Calculated properties

At the r²SCAN+rVV10 level, a neutral Al vacancy in Al2BiSbO8 (Cmmm) (24-atom cell) shows a total magnetic moment per cell of 3 μ_B and a maximum spin magnetic moment on a single atom of 0.588 μ_B.
According to DFT-r2SCAN, Bi on the Sn site (site 1 of 2) in MgGeSn$_2$O$_6$ (R3, no. 146) (1 in every 8 substituted) has a total magnetic moment per cell of 1 μ_B and a maximum spin magnetic moment on a single atom of 0.110 μ_B.